Computed values

crystal & symmetry & method & real permittivity ε′ at 633 nm & optical dielectric constant (imaginary part, 633 nm) \\
\hline
tetragonal Au2PdSn & I-4m2 & r2SCAN & -8.6 & 18 \\
hexagonal NbPtAl & P6_3/mmc & r2SCAN & -6.3 & 25 \\
ScZr3C2 & P-3m1 & r2SCAN & 1.6 & 9.7 \\
SrMg2PtGa & I4mm & r2SCAN & -12 & 10 \\
Ni9GaSi2 & P4/mmm & r2SCAN & -14 & 29 \\
tetragonal Ca2NiRh3Sn4 & P-4m2 & r2SCAN & -6.7 & 11 \\
orthorhombic La2Pt3Zn & Fmmm & r2SCAN & 4.7 & 14 \\
HfZr3P4 & Pm-3m & r2SCAN & -0.79 & 6.8 \\